DFT results

MgCdZn4Se2Te4 in C222, orthorhombic, +1.2% shear strain between [100] and [010] | DFT (PBEsol) (remark: without LO-TO splitting) | ω_max(Γ): 287 cm^-1
Hf3SnO8 in C2/m, monoclinic | r2SCAN meta-GGA | wavenumber of the lowest-lying optical phonon at the Brillouin zone centre (negative if imaginary): 82.64 cm^-1
Zr4SeS in C2/m, monoclinic | HSE06 hybrid DFT | near-Fermi-level density of states (DOS, window half-width ≈ 0.4 eV): 0.392 states/eV per atom | ΔE_mix vs. P63/mmc Zr2S and P63/mmc Zr2Se: 10.62 meV/atom
Ga3NAs2 in I-4m2, +0.5% biaxial strain in the (001) plane | HSE06 hybrid DFT | computed electronic band gap: 0.3 eV